First-principles data

| Formula | Case | Functional | Minimum C-Si internuclear distance [Å] | Minimum C-Co internuclear distance [Å] | Bader charge qB of the C impurity [e] | Normal expansion relative to the clean grain boundary [Å] |
|---|---|---|---|---|---|---|
| interstitial C at the Σ9 (221)[1-10] symmetric tilt grain boundary in fluorite CoSi2 | 2.36 solute atoms per nm² | r2SCAN | 1.85 | 1.88 | -2.31 | 0.15 |